Within r2SCAN meta-GGA, an NbOI2-type monolayer of NbOCl2 (at +1% biaxial strain, relaxed from a polar start) (remark: not checked against measurements) is found to have a 2D stress along the metal-oxygen chain axis (positive if tensile) of 1.07 N/m and a 2D stress along the halogen-bridged axis (positive if tensile) of 0.78 N/m.
Within r2SCAN+rVV10, 1L-NbOI$_2$ (NbOI$_2$-type) (at +2% strain along the metal-oxygen chain axis with the other axis held, relaxed from a polar start) (remark: not checked against measurements) is found to have a 2D stress along the metal-oxygen chain axis (positive if tensile) of 1.62 N/m and a 2D stress along the halogen-bridged axis (positive if tensile) of 0.10 N/m.
an NbOI2-type monolayer of NbOBr2 (at +1% biaxial strain, relaxed from a polar start) was studied in r2SCAN meta-GGA (remark: not checked against measurements), where its 2D stress along the metal-oxygen chain axis (positive if tensile) equals 1.01 N/m and its 2D stress along the halogen-bridged axis (positive if tensile) equals 0.75 N/m.